{"formula": "C18H15Cl6NO5", "sg": "P1", "xc": "r2SCAN+rVV10", "ΔE(VB1–VB2) [eV]": 0.49}
{"formula": "PdGa2Br6Cl2", "sg": "C2/m", "xc": "r2SCAN+rVV10", "CBM effective mass [m_e]": 5.30}
{"formula": "barium palladium tin sulfide BaPd2SnS4", "sg": "I-42m", "xc": "r2SCAN", "product of resistivity and electron mean free path along the least favourable axis [×10⁻¹⁶ Ω m²]": 101}
{"formula": "scandium iron boride Sc2FeB6", "sg": "Pbam", "xc": "r2SCAN", "intraband plasma frequency [eV]": 1.77, "rms Fermi velocity ⟨v_F²⟩^(1/2) [×10⁵ m/s]": 2.70, "λ × ρ_0 [×10⁻¹⁶ Ω m²]": 48.0, "smallest intraband plasma frequency [eV]": 1.49, "largest principal value of ω_p [eV]": 1.95, "electrical resistivity times electron mean free path (ρ·λ) for transport along the best axis [×10⁻¹⁶ Ω m²]": 42.0}
{"formula": "nickel cobalt sulfide Ni2Co3S8", "sg": "P63mc", "xc": "r2SCAN", "magnetic moment [μB per atom]": 0.00}
{"formula": "SrCaCr(PO4)2", "sg": "P-1", "xc": "r2SCAN+U", "volume per atom [A^3/atom]": 12.7}
{"formula": "Heusler TiMnCo2", "sg": "Fm-3m", "xc": "r2SCAN", "PDOS(E_F) of titanium 3d orbitals per eV per atom of Ti": 0.42, "PDOS(E_F) of manganese 3d orbitals per eV per atom of Mn": 0.26, "PDOS(E_F) of cobalt 3d orbitals per eV per atom of Co": 0.13}
{"formula": "SrNiGe2Si", "sg": "I4mm", "xc": "r2SCAN", "bare conduction-electron plasma energy E_p [eV]": 5.03, "minimum unscreened plasma energy over polarizations [eV]": 4.29, "lowest plasmon energy [eV]": 15.01, "total solar absorptance of an opaque surface [%]": 41, "luminous transmittance of a 10 nm thick film [%]": 25, "width of the photon-energy range with hyperbolic dispersion [eV]": 0.00}